At the ωB97X-D3(BJ) level, gaseous SiEt(OMe)⁺ (doublet, cation of: ethyl(methoxo)silicon) shows a zero-point energy E$_{ZP}$ of 2.944 eV.
According to transition-state theory on RPBE//r2SCAN+rVV10, the etch step (*O)2(*S)SiF + HF(g) + H2O(g) → (*O)2SiF2 + *SH + H2O(g) (HF breaking the Si-S back bond, with H2O as the proton's relay; S in place of one of the site's O neighbours) on hydroxylated (101) face of α-cristobalite (SiO$_{2}$) bearing 4.9 Q³ silanols per nm² (1.63 nm² cell) (remark: r2SCAN+rVV10 missed its lab check on barriers; the products lie above the transition state) has a log10(k/s⁻¹) for barrier crossing from the adsorbed state at 25 °C of -8.5, a log10(k/s⁻¹) for barrier crossing from the adsorbed state at 250 °C of 0.3 and a log10(k/s⁻¹) for barrier crossing from the adsorbed state at 600 °C of 4.9.
At the rev-vdW-DF2 level, scission of surface-bound O$_{2}$ to 2 surface-bound O atoms on the N/Ti termination of TiN(100) (remark: this method missed its lab check; no saddle was found on the path) shows an energy barrier of the proposed pathway from the adsorbed reactant of 0.00 eV and a maximum energy along the proposed reaction path, relative to the gas-phase reactant of -3.03 eV.
According to r2SCAN with half a core hole, an O atom (of a hydroxyl; neighbours Zn at 1.96 Å (which has 4 O), Zn at 2.02 Å (4 O), In at 2.52 Å (5 O); H at 0.963 Å; 0.96 Å from the defect) at interstitial H (charge +1; as a hydroxyl; nearest metals Zn at 2.6 Å, Zn at 2.6 Å and In at 3.1 Å) in low-density a-InGaZnO$_{4}$ model with ρ = 4.75 g·cm⁻³ (1 eV broadening, energy scale calibrated to ZnO's measured peak) (remark: such values missed their lab check; a learned potential made the glass) has an O K-edge XANES onset energy at σ = 0.25 Mb of 534.31 eV, a center of gravity of the O K-edge absorption from 528 to 548 eV of 539.84 eV and an O K-edge XAS peak position (only peak) of 536.7 eV.
According to r²SCAN, Zn and Hf co-doped wurtzite AlN (8.33% and 8.33% of cation sites, respectively) ((0001) film at -1% biaxial strain, one quasi-random Al40Zn4Hf4N48 cell) (remark: the same calculation in r2SCAN+rVV10 missed its lab check) has an optical dielectric constant normal to the c-axis of 4.58 and a high-frequency dielectric constant parallel to the c axis of 4.87.
At the HSE06 level, the N-for-O substitution with H introduced near the bixbyite In$_{2}$O$_{3}$(001)/amorphous Al$_{2}$O$_{3}$ heterointerface (2.5 Å into the bixbyite In2O3 from interface 1) (remark: one site in one model; not checked against measurements) shows a binding energy (positive if bound) relative to interstitial H 7.3 Å into the bixbyite In2O3 (Fermi level at the CBM of bixbyite In2O3) of 1.07 eV.
According to PBEsol on r2SCAN+rVV10 geometries, a free-standing (110)-cut membrane of rutile-structured TiO$_{2}$ (P42/mnm) comprising 3 cationic layers (bare) (remark: not checked against measurements) has a surface energy γ (mean of both faces) of 0.85 J/m2 and a vacuum-level difference ΔE$_{vac}$ between the two sides (absolute value) of 0.00 eV.
At the harmonic transition-state theory on rev-vdW-DF2 level, the reaction C2H4* + O* → CH2CH* + OH* on W(110) (remark: this method missed its lab check on barriers) shows a base-10 logarithm of the per-site forward rate constant in s⁻¹ at 200 °C and unit coverages of -0.9, a base-10 logarithm of the per-site forward rate constant in s⁻¹ at 300 °C and unit coverages of 1.6, a base-10 logarithm of the per-site forward rate constant in s⁻¹ at 400 °C and unit coverages of 3.3 and a base-10 logarithm of the per-site reverse rate constant in s⁻¹ at 300 °C and unit coverages of 6.9.